Simulation summary

Calculations on cubic Fe (elemental iron) (No. 225) with DFT-PBEsol (remark: doubtful) yield a DOS within ~0.2 eV of E$_{F}$ of 1.629 states/eV per atom and a Fermi-surface average of v$_{F}$ of 3.750 10⁵ m/s.